formula  case  method  remark  result
perovskite SrTiO3 with 1 Al for Ti and 1 Nb for Ti in 4 formula units  lowest arrangement found, stress-free, space group P4/m  r2SCAN+rVV10  not checked against measurements  average bond length at the Ti sites 1.957 Å; minimum Ti bond distance d_min 1.934 Å; effective coordination number (ECoN) of Ti 6; max. Ti displacement from ideal site 0.00 Å; max. O displacement from ideal site 0.35 Å
rutile TiO2 supercell (8 formula units) with 1 Hf substituting for Ti  (110) layer biaxially strained by +2%, C2/m space group  r2SCAN+rVV10  not checked against measurements; for one orientation of the dopants; its symmetry isn't settled  average bond length at the Ti sites 1.951 Å; minimum Ti bond distance d_min 1.811 Å; effective coordination number (ECoN) of Ti 5.5; max. Ti displacement from ideal site 0.25 Å; average bond length at the Hf sites 2.076 Å; minimum Hf bond distance d_min 2.073 Å
anatase TiO2 co-doped with 1 Sc substituting for Ti and 1 interstitial H per 8 formula units  most stable ordering identified (Cm), optimized at zero stress  r2SCAN+rVV10  not checked against measurements  average bond length at the Ti sites 1.942 Å; effective coordination number (ECoN) of Ti 5.8; average bond length at the Sc sites 2.073 Å; effective coordination number (ECoN) of Sc 5.9; average bond length at the H sites 0.975 Å; effective coordination number (ECoN) of H 1
12-formula-unit anatase TiO2 cell containing 4 Al_Ti and 2 oxygen vacancies (V_O)  most stable ordering identified (C2/c), optimized at zero stress  r2SCAN+rVV10  not checked against measurements  average bond length at the Ti sites 1.906 Å; minimum Ti bond distance d_min 1.776 Å; effective coordination number (ECoN) of Ti 5.2; max. Ti displacement from ideal site 0.45 Å; average bond length at the Al sites 1.833 Å; minimum Al bond distance d_min 1.778 Å